Calculated properties

| formula | symmetry | system | method | remark | result |
|---|---|---|---|---|---|
| ScClF2 + HF → ScF3 + HCl (gas-phase protonolysis) | - | - | collision-limit rate theory on ωB97M-V//ωB97X-D3(BJ) | this method missed its lab check on rates; no saddle was found, and the real rate may be far lower | log10 of an upper bound on the rate constant in cm³ molecule⁻¹ s⁻¹ (100 °C, high-pressure limit) -9.3; log10 of an upper bound on the rate constant in cm³ molecule⁻¹ s⁻¹ (200 °C, high-pressure limit) -9.2; log10 of an upper bound on the rate constant in cm³ molecule⁻¹ s⁻¹ (300 °C, high-pressure limit) -9.2; log10 of an upper bound on the rate constant in cm³ molecule⁻¹ s⁻¹ (400 °C, high-pressure limit) -9.2 |
| Si | - | tellurium–vacancy pair (Te(Si)–v(Si)), in its lowest form at each charge | HSE06 | - | lowest principal value of the elastic dipole (positive if it expands the crystal) (charge +1, Fermi level at the valence band top) -15.7 eV; middle principal value of the elastic dipole (positive if it expands the crystal) (charge +1, Fermi level at the valence band top) 0.9 eV; highest principal value of the elastic dipole (positive if it expands the crystal) (charge +1, Fermi level at the valence band top) 5.2 eV |
| Mo(N(CH3)2)4 adsorbed on Si-terminated tetragonal MoSi2(112) precovered with 4.8 H per nm² | - | 1.65 nm² cell | r2SCAN+rVV10//rev-vdW-DF2 | the same calculation in rev-vdW-DF2 missed its lab check on clean surfaces | adsorption energy (negative if bound) -3.53 eV |
| reaction SiI* → I* + Si* on Si/Ti-terminated Ti5Si3(0001) | - | - | rev-vdW-DF2 | not checked against measurements; the program warned about an electronic state | reaction energy (each species adsorbed separately) -1.39 eV |
| clean h-La2O3(0001) surface | - | ordered monolayer of C6H6O (R-OH → RO* + H*, R = phenyl, H* on a surface anion), 3.74 molecules per nm², 2 per cell | rev-vdW-DF2 | this kind of calculation missed its lab check; such tilts were far too large; includes a rearrangement of the surface | mean tilt of the tails from the surface normal 30.5 degrees |
| ZnO | - | copper-lithium pair (Cu(Zn)–Li(i)), charge 0 | r2SCAN | such values missed their lab check, which had only other elements | initial-state Zn 2p binding-energy shift from the perfect crystal (mean over 3 atoms 3.1 Å from the defect's centre) 0.21 eV; initial-state Zn 2p binding-energy shift from the perfect crystal (mean over 2 atoms 3.3 Å from the defect's centre) 0.15 eV; initial-state Zn 2p binding-energy shift from the perfect crystal (one atom 3.5 Å from the defect's centre, the lower in value of 2 sorts there) -0.03 eV; initial-state Zn 2p binding-energy shift from the perfect crystal (one atom 3.5 Å from the defect's centre, the higher in value of 2 sorts there) 0.35 eV |
| Hf(CH3O)3F + CH3OH → Hf(CH3O)4 + HF (gas-phase protonolysis) | - | - | transition-state theory with Eckart tunneling on PW6B95-D3(BJ)//ωB97X-D3(BJ) | the same calculation in ωB97M-V missed its lab check on rates; in ωB97M-V at 300 °C it's limited by the products' separation, so only an upper bound | log10 of the rate constant in cm³ molecule⁻¹ s⁻¹ (100 °C, high-pressure limit) -17.3; log10 of the rate constant in cm³ molecule⁻¹ s⁻¹ (200 °C, high-pressure limit) -16.0; log10 of the rate constant in cm³ molecule⁻¹ s⁻¹ (300 °C, high-pressure limit) -15.4; log10 of the rate constant in cm³ molecule⁻¹ s⁻¹ (400 °C, high-pressure limit) -15.1 |
| NbN | P-6m2 | chlorine at an interstitial site, Cl takes a site of N and pushes that atom out, under 1 bar of Cl2, if no compound forms | r2SCAN+rVV10 on rescaled r2SCAN geometries | not checked against measurements; the small cell strains the interstitial, raising its energy | log10 of the solubility in Cl atoms per host atom (100 °C) -112.8; log10 of the solubility in Cl atoms per host atom (400 °C) -64.6; log10 of the solubility in Cl atoms per host atom (800 °C) -42.2 |
| V2N | P-31m | solute Mn atoms, rich limits set by the pure elements or spontaneous vacancies, ignoring other compounds | r2SCAN | not checked against measurements; this route is in doubt | equilibrium activation energy of diffusion as an interstitial, from its most stable site (V-rich) 4.32 eV; equilibrium activation energy of diffusion as an interstitial, from its most stable site (N-rich) 5.96 eV |
| AlN(0001) with 0.75 ML OH and 0.25 ML H2O on the top-layer Al atoms | - | band of the O-H stretch of weakly hydrogen-bonded OH bonded to Al (the lower in wavenumber of 2 such; 6 modes per cell), 1.0 nm² cell | r2SCAN+rVV10 | the slab has an unscreened polarization field; noisy force constants | harmonic wavenumber (intensity-weighted mean) 3714 cm-1; harmonic wavenumber with D in place of H 2703 cm-1 |
| magnesium at the [1-10] tilt Σ11 (332) symmetric coincidence-site-lattice grain boundary in FCC Cu | - | one solute atom per 1.20 nm² | PBEsol | the same calculation in r2SCAN missed its lab check | segregation energy from a substitutional site in bulk Cu (negative if bound) (most stable site) -0.51 eV |
| RuSi | Pm-3m | cobalt atom occupying a ruthenium lattice site | r2SCAN | a structure wasn't relaxed in its final electronic state | Bader charge of Co -0.19 e; magnetic moment of Co 1.16 μB; relaxation volume -2.6 Å³; shortest Co-Si distance 2.48 Å; shortest Co-Ru distance 2.90 Å |
| sapphire (Al2O3) | - | vacancy on the O sublattice, charge +2 | PBEsol (partly with r2SCAN force constants) + T-matrix | not checked against measurements; the defect's scattering is probably a little low; a charged defect's resonance can depend on the cell's size; a lower structure may have been missed; this charge state may not be the stable one | lowest resonant phonon-scattering frequency (sharp or broad, from the scattering phase shifts) 8.5 THz |
| m-HfO2 | - | carbon-tin pair (C(O)–Sn(Hf)), charge +1, spin 1/2, on the O site with 3 Hf at a mean 2.08 Å, about C1 symmetry, nucleus: Hf with 6 O at 2.04 to 2.17 Å and 1 C at 2.33 Å, 2.33 Å from the atom with the most spin | DD-PBE0 on HSE06 geometries | this charge is never the stable one; the isotropic part lacks core polarization | isotropic ¹⁷⁷Hf hyperfine coupling a 5.47 MHz; axial ¹⁷⁷Hf hyperfine coupling b (A∥ = a + 2b) 10.3 MHz |
| bare TiO2 anatase (101) surface | - | surface Ti atom (bonded to 5 O, and to O of the adsorbate; 0.7 Å below the adsorbate-free surface's top heavy atom) beside intact adsorbed SiMe3(OMe), coverage 0.86 per nm² | PBEsol ΔSCF on r2SCAN+rVV10 geometries | its lab check passed, but had no case like this; its calibration, in a metal, may not carry over; less sure, as electrons probably drifted into a level that the hole pulls down; less sure for a transition metal in a compound | core-level Ti 2p3/2 binding energy (from the vacuum level of the adsorbate-free surface, calibrated to one measured line) 463.01 eV |
| orthorhombic perovskite PbZrO3 | Pbam | rhenium atom occupying a lead lattice site, on the 4h site with 8 O neighbours at a mean 2.73 Å, with the pure elements as reservoirs | HSE06 | a hybrid suits this metal reservoir poorly; not checked against measurements | formation energy with Fermi level in mid gap 2.09 eV; most stable charge with Fermi level in mid gap 3 e; formation energy with Fermi level at valence band top (charge +4) -5.68 eV; formation energy with Fermi level at valence band top (charge +3) -3.80 eV; formation energy with Fermi level at valence band top (charge +2) -1.67 eV; formation energy with Fermi level at valence band top (charge 0) 3.15 eV |
| gaseous ZnCl2(PH3) | - | name: dichloro(phosphine)zinc | binary-encounter-Bethe (BEB) theory on G0W0 levels//ωB97X-D3(BJ) | not checked against measurements | total electron-impact ionization cross section at 12 eV 0.454 Å²; total electron-impact ionization cross section at 15 eV 2.37 Å²; total electron-impact ionization cross section at 20 eV 5.70 Å²; total electron-impact ionization cross section at 30 eV 10.3 Å²; total electron-impact ionization cross section at 50 eV 13.9 Å²; total electron-impact ionization cross section at 70 eV 14.6 Å² |
| clean (100) surface of TiN | - | one impact of a neutral 25 eV F atom, incident along the normal, aimed at a point 0.1 Å from the highest Ti atom, on a line that passes 0.10 Å from Ti 0.2 Å below the top and 0.10 Å from N 2.2 Å below the top, slab at 0 K, at the moment of the greatest force on the projectile | r2SCAN | not checked against measurements; one trajectory, not a mean | potential energy (relative to the slab at rest and the projectile far away) 19.25 eV |
| wurtzite GaN | P63mc | Rh on Ga's site, charge 0, spin 1, about C3v symmetry, nucleus: Ga with 4 N at 1.94 to 1.96 Å, 3.22 Å from the atom with the most spin, mean of 3 alike | r2SCAN on HSE06 geometries | the sign means little, as η is near 1 | quadrupole coupling eQVzz/h of ⁶⁹Ga 6.36 MHz |
| amorphous In-Ga-Zn-O (In:Ga:Zn = 1:1:2) | - | Ga atom (bonded to 4 O; 3.43 Å from the defect) at an O vacancy with one H 4.8 Å away (charge -1; as H on metal; the missing O was bonded to 1 In and 2 Zn; the metals nearest to the vacant site are In at 1.4 Å, Zn at 2.0 Å, Zn at 2.5 Å, Zn at 3.1 Å and Zn at 3.3 Å) | r2SCAN | such values missed their lab check; a learned potential made the glass; metals trap two of the electrons, and in HSE06 such forms are almost never as stable as charge +1 | quadrupole coupling C_Q of ⁷¹Ga 11.0 MHz; field-gradient asymmetry η 0.70 |
| the reactant complex of the gas-phase protolysis MoO(CH3O)2Cl2 + CH3OH → MoO(CH3O)3Cl + HCl | - | singlet | PBE0-D3(BJ)//ωB97X-D3(BJ) | not checked against measurements | enthalpy at 298 K relative to the separated reactants -41.0 kJ/mol |
| gas-phase reaction [Mg(OMe)2]2 → 2 Mg(OMe)2 | - | - | PBE0-D3(BJ) | not checked against measurements | reaction entropy at 298 K and 1 bar 146 J/(mol K) |
| the reaction SiH2Cl2* → SiH2Cl* + Cl* on Si-terminated Mo3Si(110) precovered with 3.7 PF3 per nm² | - | 1.35 nm² cell | RPBE//rev-vdW-DF2 | the layer rearranges into a higher form than its reference, and a lower one may exist; an adsorbed state may be short-lived; the reactant is unbound in this method, so this means little | activation barrier from the adsorbed reactant 0.79 eV |
| pristine Ir(111) | - | C atom (in C5H4; bonded to H and 2 C, and to Ir of the surface; C-C 1.48 to 1.49 Å, C-surface Ir 2.08 Å; one of 2 alike) of the adsorbed product of the step C5H5* → C5H4* + H* (earlier: Cp is adsorbed alone), coverage 0.98 per nm² | RPBE ΔSCF on r2SCAN+rVV10 geometries | its lab check passed, but had no case like this; the product may have lower forms | core-level C 1s binding energy (from the Fermi level, calibrated to one measured line) 283.89 eV |